Q: What does DFT (r2SCAN) give for NiGe in P213, no. 198 (+2% uniaxial strain along [111])?
A: The lattice constant a is 4.681 Å, the density is 8.508 g/cm³, the mean distance to the nearest neighbour is 2.427 Å, the shortest distance from Ni to its first shell of neighbours is 2.418 Å, the longest distance from Ni to its first shell of neighbours is 2.927 Å and the mean transverse strain is -0.677 %.

Task: estimate the DFT-PBEsol result for YFe2Al2 in I4/mmm, no. 139 (spins ferromagnetic).
Answer: lattice constant a 4.030 Å, lattice constant c 9.774 Å, density 5.326 g/cm³ and mean distance to the nearest neighbour 2.413 Å

Task: estimate the r²SCAN+D3(BJ) result for HfZr3Se6Te2 in P3m1, no. 156 (at 4.5 GPa).
Answer: lattice constant a 3.733 Å, lattice constant c 23.99 Å, density 6.777 g/cm³, mean distance to the nearest neighbour 2.685 Å, shortest distance from Zr to its first shell of neighbours 2.637 Å and longest distance from Zr to its first shell of neighbours 2.867 Å

Q: What does DFT (r2SCAN) give for CoPtO4 in I41md, no. 109 (no spin)?
A: The lattice constant a is 6.241 Å, the lattice constant c is 6.015 Å, the density is 9.016 g/cm³ and the mean distance to the nearest neighbour is 1.889 Å.